Computed values

GGA-PBE predicts that Ga2AlP2As (P3m1) has a volumetric mass density of 3.859 g/cm3, an avg. NN distance r_NN of 2.400 Å, an a-axis lattice constant of 3.947 Å, a lattice constant c of 9.673 Å and an average of the 4 shortest interatomic distances from the Ga site of 2.417 Å. AM05 predicts that ordered Ge0.5Si1.5C3 (Cm) ((001) biaxial strain, ε = +1%) has a D(E) averaged from about 0.2 eV below to about 0.2 eV above E_F of 0.158 states/eV per atom.